First-principles data

Crystal, Space group, System, Method, Remark, Result
amorphous 4:2:3 indium-gallium-zinc oxide, -, "O atom (neighbours Zn at 2.03 Å (which has 4 O), Zn at 2.09 Å (4 O), In at 2.10 Å (6 O), In at 2.20 Å (6 O)), defect-free, melt-quenched sample 5, broadened by 1 eV, energy scale aligned to the experimental peak of ZnO", r2SCAN with a full core hole, not checked against measurements; a learned potential made the glass, peak cross-section of the O K-edge absorption (1st of 2 peaks) 0.93 Mb; peak cross-section of the O K-edge absorption (2nd of 2 peaks) 1.00 Mb
amorphous In-Ga-Zn oxide (In:Ga:Zn = 1:4:1), -, "O atom (neighbours Ga at 1.83 Å (which has 5 O), Zn at 1.83 Å (4 O), Ga at 1.92 Å (3 O); 2.42 Å from the defect) at an O vacancy holding one H (charge -1; as H on metal; the missing O was bonded to 2 Ga and 1 Zn; nearest metals Ga at 1.5 Å, Ga at 1.5 Å, Zn at 2.1 Å, Zn at 3.5 Å and Zn at 3.6 Å)", DFT-r2SCAN, "such values missed their lab check; a learned potential made the glass; metals trap two of the electrons, and in HSE06 such forms are almost never as stable as charge +1", quadrupole coupling C_Q of ¹⁷O 3.70 MHz; field-gradient asymmetry η 0.32
bare Co(0001) surface, -, "N atom (bonded to 3 C, and to Co of the surface) of intact adsorbed NMe3, θ = 1.19 nm⁻²", r2SCAN ΔSCF on r2SCAN+rVV10 geometries, not checked against measurements, "core-level N 1s binding-energy shift (relative to N bonded to 3 C in gaseous NMe3, after adding the adsorbate-free surface's work function) 0.20 eV; initial-state part of the N 1s shift (relative to N bonded to 3 C in gaseous NMe3, after adding the adsorbate-free surface's work function) 2.77 eV; final-state (screening) part of the N 1s shift (relative to N bonded to 3 C in gaseous NMe3, after adding the adsorbate-free surface's work function) -2.57 eV"
zinc-blende gallium monophosphide, F-43m, "Sr dopant on a Ga site (Sr_Ga), using elemental reference phases for the atomic chemical potentials", DFT-HSE06, not converged with the cell's size; not checked against measurements, formation energy with Fermi level at valence band top (charge +1) 1.82 eV
zircon-type hafnium(IV) silicate, -, "missing O atom next to a Si antisite on the Hf site (V_O–Si_Hf), charge +2, atom: Hf with 7 O at 2.01 to 2.43 Å, 2.2 Å from the defect", DFT-r2SCAN, -, Bader charge of Hf (ground state) 2.71 e; change in the Bader charge of Hf (from the perfect crystal) -0.03 e
N vacancy with added H near the interface of Si3N4 on the polar faces of GaN, -, "5.1 Å into amorphous Si3N4 from interface 1 (Ga face, (0001), of GaN)", TASK, one site in one model; the passivant doesn't stay bonded at the defect; includes a wider rearrangement of the stack; its rebonding leaves an atom further out short of a bond; its depth differs with its charge; the same calculation in HSE06 missed its lab check, transition level above valence band of GaN (+2/+1) 1.67 eV; transition level above valence band of GaN (+1/0) 2.76 eV
"bare cubic TaN(100), distorted", -, "reaction HfCl3* → HfCl2* + Cl* (further dissociation; following HfCl4 → HfCl3* + Cl*; the grafted Hf is bonded to one N of the surface), slab model with a 1.54 nm² lateral cell", r2SCAN+rVV10, the ideal slab's distortion is peculiar to this cell, Bader charge of the reacting Ta atom at the transition state 1.86 e; Bader charge of the reacting Hf atom at the transition state 1.56 e; Bader charge of the reacting Cl atom at the transition state -0.70 e
In-Ga-O in the amorphous phase (In:Ga at. ratio 2:1), -, "O atom (bonded to 4 In; 3.97 Å from the defect) at interstitial H (charge +1; as a hydroxyl; nearest metals In at 2.5 Å, In at 2.7 Å, In at 2.7 Å, In at 2.8 Å and In at 2.9 Å)", DFT-r2SCAN, "not checked against measurements; a learned potential made the glass; without the cell's charged background, about 0.2 eV higher per unit of positive charge; with the core hole its sign may differ", initial-state O 1s binding-energy shift (relative to its element's mean in the defect-free film) 0.23 eV; initial-state O 1s binding-energy shift (relative to the same atom without the defect) 0.09 eV
isolated O adatom on a 1T-PtSe2 monolayer, -, -, r2SCAN+rVV10, not checked against measurements, adsorption energy from the free atom (negative if bound) -2.863 eV
"elementary step CH3(ads) → CH2(ads) + H(ads) on CoAl(110) terminated by both Al and Co, at CH3 precoverage of 7.7 nm⁻²", -, slab area 0.91 × 10⁻¹⁴ cm² per cell, harmonic transition-state theory on optB88-vdW//rev-vdW-DF2, the same calculation in rev-vdW-DF2 missed its lab check on clean surfaces' barriers; the program warned about an electronic state, log10 of the forward rate constant in s⁻¹ (200 °C) 8.2; log10 of the forward rate constant in s⁻¹ (300 °C) 9.1; log10 of the forward rate constant in s⁻¹ (400 °C) 9.7
"t-HfO2 (112) slab in vacuum (P42/nmc, 8 cation layers)", -, "atomic oxygen chemisorbed as peroxide, 1 per side in each 36 Å² surface cell, axes of the 3.6 × 3.6 × 5.2 Å cell", r2SCAN+rVV10, the same calculation in HSE06 missed its lab check; the k-mesh can miss a band edge, "ionisation energy (from the bulk band edge, mean of both faces) 7.60 eV"
In-Zn-O in the amorphous phase (In:Zn at. ratio 1:2), -, "O atom (bonded to 1 In and 3 Zn; 2.66 Å from the defect) at an O vacancy holding one H (charge +1; as H on metal; the missing O was bonded to 1 In and 3 Zn; nearest metals Zn at 1.7 Å, In at 1.9 Å, Zn at 2.2 Å, Zn at 2.7 Å and In at 3.3 Å)", LAK on r2SCAN geometries, such values missed their lab check; a learned potential made the glass, quadrupole coupling C_Q of ¹⁷O -3.14 MHz
"protonolysis intermediate (SiBr(NH2)3 + NH3 → Si(NH2)4 + HBr, gas phase)", -, "multiplicity = 1, with the newly formed Si-N bond, the pre-existing H-N bond and no other reacting bond", r2SCAN-D4//ωB97X-D3(BJ), not checked against measurements, enthalpy at 298 K relative to the separated reactants -21.5 kJ/mol
TaSi2, P6222, "H migration by the interstitial mechanism, no tunneling, in the fastest direction, along [001]", PBEsol + harmonic transition-state theory on rescaled r2SCAN geometries and vibrations, not checked against measurements, log10 of the diffusivity in m²/s (100 °C) -12.8; log10 of the diffusivity in m²/s (400 °C) -9.7; log10 of the diffusivity in m²/s (800 °C) -8.1; activation energy of diffusion (Arrhenius slope at 400 °C) 0.53 eV; log10 of the diffusion prefactor D0 in m²/s (400 °C) -5.7
reaction Br2* → 2 Br* on Al-terminated γ-TiAl(110), -, -, rev-vdW-DF2, "this method missed its lab check; no saddle, as the path falls straight to the products; a reactant or product has no intact minimum", energy of the proposed path's top relative to the gas-phase reactant -1.59 eV
MoOCl3* → MoOCl2* + Cl* on Mo(110) precovered with 8.0 Cl/nm², -, slab area 1.12 × 10⁻¹⁴ cm² per cell, harmonic transition-state theory on optB88-vdW//rev-vdW-DF2, "the same calculation in rev-vdW-DF2 missed its lab check on clean surfaces' barriers; the layer rearranges into a higher form than its reference, and a lower one may exist; the barrier may be too high, as the path starts above the reactants' lowest state; may be too fast, as any rise to the separated fragments isn't counted", log10 of the forward rate constant in s⁻¹ (200 °C) 3.0; log10 of the forward rate constant in s⁻¹ (300 °C) 4.8; log10 of the forward rate constant in s⁻¹ (400 °C) 6.1
reaction Cu(hfac)(cod)* + H* → Cu(cod)* + Hhfac* on Al/Cu-terminated η2-CuAl(001) (axes b < c < a), -, "Hhfac: hexafluoroacetylacetone (enol), cod: 1,5-cyclooctadiene, hfac: hexafluoroacetylacetonate", rev-vdW-DF2, "this method puts whole depositions too far uphill; an adsorbed state has a lower form, perhaps behind a barrier", reaction energy (each species adsorbed separately) -0.47 eV
"surface reaction RuCl2(CO)3* → RuCl(CO)3* + Cl* on CsCl-type RuSi (110), Ru/Si-terminated, carrying 5.1 Cl per nm² beforehand", -, slab area 0.97 × 10⁻¹⁴ cm² per cell, harmonic transition-state theory on RPBE//rev-vdW-DF2, "the surface itself rearranges; the layer rearranges into a higher form than its reference, and a lower one may exist; may be too fast, as any rise to the separated fragments isn't counted", "log10 of the reaction probability per collision from the gas (300 °C, if the layer doesn't block it) -12.7"
sinoite (disilicon dinitride oxide), -, "Bi dopant on a Si site (Bi_Si), charge -2, spin 1/2, about C1 symmetry, nucleus: N with 2 Si at 1.64 Å, 2.65 Å from the atom with the most spin", DD-PBE0 on HSE06 geometries, this charge is never the stable one, isotropic ¹⁴N hyperfine coupling a 35.6 MHz; axial ¹⁴N hyperfine coupling b (A∥ = a + 2b) 5.58 MHz; net spin on the atom (in its Voronoi cell) 0.120 electrons
wurtzite gallium mononitride, P63mc, "Mg dopant on a Ga site next to a Ca dopant on a Ga site (Mg_Ga–Ca_Ga), charge -1, spin 1/2, about Cs symmetry, nucleus: Ga with 4 N at 1.93 to 1.94 Å, 1.93 Å from the atom with the most spin, mean of 2 alike", r2SCAN on HSE06 geometries, the isotropic part lacks core polarization; in a test radical the isotropic part was over 25% off the all-electron value, isotropic ⁶⁹Ga hyperfine coupling a -98.9 MHz; axial ⁶⁹Ga hyperfine coupling b (A∥ = a + 2b) 1.61 MHz
gaseous Pt(OH)(hfac), -, name: (hexafluoroacetylacetonato)(hydroxo)platinum, ωB97M-V//ωB97X-D3(BJ), -, Pt 5d share of the extra electron's orbital in the relaxed anion 49 %; Pt 6s share of the extra electron's orbital in the relaxed anion 31 %; O 2p share of the extra electron's orbital in the relaxed anion 15 %; root-mean-square radius of the extra electron's orbital in the relaxed anion 1.6 Å
gaseous TeHEt, -, name: ethylhydridotellurium, binary-encounter-Bethe (BEB) theory on G0W0 levels//ωB97X-D3(BJ), not checked against measurements, total electron-impact ionization cross section at 10 eV 0.688 Å²; total electron-impact ionization cross section at 12 eV 1.56 Å²; total electron-impact ionization cross section at 15 eV 3.26 Å²; total electron-impact ionization cross section at 20 eV 6.13 Å²; total electron-impact ionization cross section at 30 eV 9.79 Å²; total electron-impact ionization cross section at 50 eV 12.1 Å²
"Si(111), with one OH on each top Si atom", -, "Zr atom (in Cl3Zr; bonded to 3 Cl, and to 3 O of the surface) of reacted ZrCl4 (split into Cl3Zr (on O) and Cl (with no bond to the surface)), coverage 0.87 per nm²", HSE06 ΔSCF on r2SCAN+rVV10 geometries, "not checked against measurements; an idealized termination; other products may be lower; less sure, as electrons probably drifted into a level that the hole pulls down; less sure for a transition metal in a compound", core-level Zr 3d5/2 binding-energy shift (relative to Zr bonded to 4 Cl in gaseous ZrCl4) -2.31 eV
cubic diamond (carbon), -, "interstitial H atom next to substitutional Si (H_i–Si_C), net spin moment: 1 μB for charge 0, 0 μB for charge -1, metastable defect configuration for charge -1", HSE06 + one-dimensional multiphonon theory, "the pair isn't bound at some charges; other routes probably dominate; such values missed their lab check badly, and real capture can be far faster", direct multiphonon capture cross-section at 300 K (electron capture at charge 0) 4.7e-23 cm²; direct multiphonon capture cross-section at 150 K (electron capture at charge 0) 5.5e-23 cm²; direct multiphonon capture cross-section at 450 K (electron capture at charge 0) 6.9e-23 cm²; direct multiphonon capture coefficient at 300 K (electron capture at charge 0) 8e-16 cm³/s; activation energy of the capture cross-section near 300 K (electron capture at charge 0) 0.01 eV